Calculated properties

Compound & Space group & System & Method & Highest spin moment of any atom [Bohr magnetons] \\
\hline
MgMn2GeO6 & R3 & on the lattice of MgMn2SnO6 & r2SCAN & 4.410 \\